Formula & Case & Functional & Remark & Zero-point correction to the reaction energy (to the separated products) [eV] \\
\hline
Si(110), with one F on each top Si atom & etch step (*Si)SiF3 + *Si-F → *Si-*Si + SiF4(g) (SiF4 leaving, with a neighbour's F; once the site has reacted with 2 F2), 1.25 nm² cell & r²SCAN+rVV10 & may include the relief of strain in an etched pit & -0.05 \\